## rhombohedral Pt4BiSb7 (R3)
vdW-DF-cx results
remark: doubtful: it includes the strain energy of another functional's geometry
mixing enthalpy with respect to Pa-3 PtBi2 and Pa-3 PtSb2: 6.200 meV per atom

## rhombohedral Pt4Bi3Sb5 (R3)
vdW-DF-cx results
remark: doubtful: it includes the strain energy of another functional's geometry
mixing enthalpy with respect to Pa-3 PtBi2 and Pa-3 PtSb2: 9.261 meV per atom